Computed values

With DD-PBE0 on HSE06 geometries, we obtain for N_O–In_Zn in zinc oxide (charge +1, spin 1/2, about C1 symmetry, nucleus: Zn with 3 O at 1.96 to 1.99 Å and 1 N at 1.98 Å, 1.98 Å from the atom with the most spin) (remark: the isotropic part lacks core polarization) an isotropic hyperfine coupling constant of ⁶⁷Zn of -16.5 MHz and an axial hyperfine parameter b(⁶⁷Zn) (where A∥ = a + 2b) of -2.76 MHz.